DFT results

Crystal	System	Method	Remark	Result
α-cristobalite SiO2(101) with 4.9 single silanols per nm²	reaction O-Hf(MeCp)2(OMe)* + H2O → O-Hf(MeCp)2(OH)* + MeOH (co-reactant's ligand exchange; following O-H* + Hf(MeCp)2Me(OMe) → O-Hf(MeCp)2(OMe)* + CH4; the grafted Hf is bonded to one O of the surface), 1.63 nm² cell	r2SCAN+rVV10	-	lower limit of the transition-state imaginary frequency 407 cm-1
Si(100)-(2×1) passivated with one H per dimer atom (two per dimer)	etch step (*Si)2(*SiH)SiH + H2O(g) + H2O(g) → (*Si)(*SiH)SiH(OH) + *SiH + H2O(g) (H2O breaking the Si-Si back bond, with a second H2O as the proton's relay), surface area of 1.18 nm² per cell	r2SCAN+rVV10	-	lower limit of the imaginary vibrational frequency at the transition state 648 cm-1
Cl-covered Si0.5Ge0.5(100) surface (2×1, 1 Cl on each dimer atom)	etch step (*Ge)SiCl3 + *Ge-Cl → *Ge-*Ge + SiCl4(g), where the two that stay were already bonded before the step (SiCl4 leaving, with a neighbour's Cl; once the site has reacted with 2 HCl), reaction site: Si, initial bonds to Cl: 2.03, 2.03 and 2.04 Å, to Ge: 2.43 Å, bond broken: 2.43 Å, cell area: 1.22 nm²	r2SCAN+rVV10	includes the strain of a crowded layer; one random arrangement of the alloy; so low a frequency is only rough	lower limit of the transition-state imaginary vibrational frequency 115 cm-1
NH2/NH-terminated β-Si3N4(0001) (6.0 NH2/nm², 6.0 NH/nm²)	etch step (*N)2(*NH)ZrF + HF(g) → (*N)2ZrF2···*NH2 (HF adding across the Zr-N back bond (to *NH); Zr in place of the reacting Si atom; the site also has a dative bond to *NH), simulation cell of 1.50 nm²	r2SCAN+rVV10	so low a frequency is only rough	lower limit of the transition-state imaginary vibrational frequency 89 cm-1